Calculated properties

At the LAK on r2SCAN geometries level, a Zn atom (with a share of the trapped electrons; neighbours O at 2.02, 2.03 and 2.07 Å; nearest metal Ga at 2.63 Å; 1.59 Å from the defect) at an O vacancy holding one H (charge -1; as H on metal; the missing O was bonded to 1 Ga and 2 Zn; nearest metals Zn at 1.3 Å, Zn at 1.6 Å, Ga at 1.7 Å, In at 3.1 Å and Zn at 3.5 Å) in low-density amorphous InGaZnO4 (5.24 g/cm³) (remark: such values missed their lab check; a learned potential made the glass; metals trap two of the electrons, and in HSE06 such forms are almost never as stable as charge +1) shows a zinc-67 quadrupolar coupling C_Q of -15.6 MHz and a η_Q of 0.46.
At the RPBE//r2SCAN+rVV10 level, the reaction O-AlMe2* + NH3 → O-AlMe(NH2)* + CH4 (co-reactant's ligand exchange; following O-H* + AlMe3 → O-AlMe2* + CH4; the grafted Al is bonded to one O and one OH of the surface) on hydroxylated α-cristobalite SiO2(101) with 4.9 single silanols per nm² (1.63 nm² cell) (remark: r2SCAN+rVV10 missed its lab check on barriers) shows an E_a (relative to the adsorbed state) of 1.00 eV, a transition state energy with respect to the isolated reactants of 0.18 eV and a reverse barrier height with respect to the products in their adsorbed state of 0.64 eV.